Computed values

With rev-vdW-DF2, we obtain for Ru(C6H6)* → Ru* + C6H6* on the Ru(0001) surface (remark: this method puts whole depositions too far uphill) a reaction energy (each species adsorbed separately) of -0.42 eV.